With r2SCAN+rVV10, we obtain for SrPtAl (P4/nmm) a magnetic moment of 0.0 Bohr magnetons per atom.
With r2SCAN+rVV10, we obtain for the (100) tetragonal lanthanum oxyiodide surface (No. 129) (atoms: as cut) an ionisation potential from a semi-local functional of 4.92 eV and a semilocal electron affinity χ = E<sub>vac</sub> − E<sub>C</sub> of 1.32 eV.